Simulation summary

With r2SCAN on r2SCAN+rVV10 geometries, we obtain for the reaction Si-O + NH3 → Si-NH2 + H-O of one molecule with one Si-O bond in amorphous phase of TiSi2O6 (at one 1.61 Å bond selected for low product energy, attacked Si coordinated by 4 O, leaving O by 1 Si and 1 Ti, Si–O–Ti angle 159°) (remark: not checked against measurements; a learned potential made the glass; other bonds change too; the search is unsure in glasses with a metal; includes a lasting rearrangement of the glass) an energy of the pre-reaction complex relative to the gas-phase molecule and the bare glass of -0.36 eV.
With transition-state theory on rev-vdW-DF2 with r2SCAN+rVV10's prefactor, we obtain for a single Rh adatom on monolayer 1T-HfS2 (remark: the same calculation in r2SCAN+rVV10 missed its lab check on barriers) a hopping rate per path in the easiest direction at 25 °C of 0.0061 s⁻¹, a hopping rate per path in the easiest direction at 100 °C of 5.6 s⁻¹, a hopping rate per path in the easiest direction at 250 °C of 14000 s⁻¹ and a hopping rate per path in the easiest direction at 400 °C of 1e+06 s⁻¹.
Calculations on an O atom (bonded to 2 Ga and 2 Zn; 2.43 Å from the defect) at an O vacancy with one H 2.5 Å away (charge -1; as H on metal; the missing O was bonded to 2 Ga and 2 Zn; the metals nearest to the vacant site are Zn at 1.6 Å, Ga at 2.1 Å, Ga at 2.2 Å, Zn at 2.4 Å and Ga at 3.6 Å) in amorphous oxide of Ga and Zn in the atomic ratio 2:1 with HSE06 on r2SCAN geometries (remark: such values missed their lab check; a learned potential made the glass; metals trap two of the electrons) yield a C_Q(¹⁷O) of 1.76 MHz.
With detailed balance with unit sticking on rev-vdW-DF2, we obtain for HF adsorbed on Al/Cu-terminated θ-CuAl2(101) (remark: this method missed its lab check on binding energies) a common logarithm of the desorption rate coefficient k_des in s⁻¹ at 200 °C of 11.5, a common logarithm of the desorption rate coefficient k_des in s⁻¹ at 300 °C of 11.9 and a common logarithm of the desorption rate coefficient k_des in s⁻¹ at 400 °C of 12.2.